Crystal  Symmetry  Theory  Heat of formation [eV/atom]
LaCoSn  P4/nmm  DFT-PBEsol  -0.49
rhombohedral CdZn₃SiO₆  #160  DFT-PBEsol  -1.46